With optB88-vdW//r2SCAN+rVV10, we obtain for the reaction Mo(CO)6 → Mo(CO)5* + CO* at a full inhibitor layer of trimethoxy(phenyl)silane (bound by SiPh(OMe)3 → SiC8H11O2* + CH3O*; 1.1 per nm²) on bare TiN(100) slab (simulation cell cross-section 1.78 nm²) (remark: not checked against measurements; from a constrained structure, not a true saddle) a transition-state energy referenced to the reactants at infinite separation of -1.23 eV and a TS energy on the inhibited surface relative to that on the uninhibited surface, each at its best site of -0.41 eV.
Calculations on MoO2Cl2 adsorbed on bare Pnma-NiSi(010) (b < a, c) (lateral cell area 1.13 nm², under 10 Pa of gas) with transition-state theory on rev-vdW-DF2//r2SCAN+rVV10 (remark: not checked against measurements; a structure isn't fully relaxed; includes a rearrangement of the surface; the adsorbed molecule has a nearly broken bond; the slab has a lower form) yield a log10 of the equilibrium fractional coverage by the intact molecule at 250 °C, ignoring reactions of 0.0.